Calculated properties

periclase (MgO), aluminum atom occupying a magnesium lattice site (Al_Mg), charge +1 by r2SCAN meta-GGA → distance from Al to O (the 6 nearest O) 1.97 Å, stretching force constant between Al and O (the 6 nearest O) 1.6 eV/Å²
ZnInGaO4 [R3m], Al on Ga's site, ordered model, neutral by DFT (PBEsol) → distance from Al to O (the 3 nearest O) 1.85 Å, stretching force constant between Al and O (the 3 nearest O) 6.9 eV/Å², distance from Al to O (the 4th to 5th nearest O) 1.91 Å, stretching force constant between Al and O (the 4th to 5th nearest O) 4.0 eV/Å²
bixbyite In2O3 [Ia-3], aluminum at an interstitial site (Al_i), charge +3 by r2SCAN meta-GGA → distance from Al to O (the 2 nearest O) 1.73 Å, stretching force constant between Al and O (the 2 nearest O) 18.7 eV/Å², distance from Al to O (the 3rd to 4th nearest O) 1.77 Å, stretching force constant between Al and O (the 3rd to 4th nearest O) 14.4 eV/Å²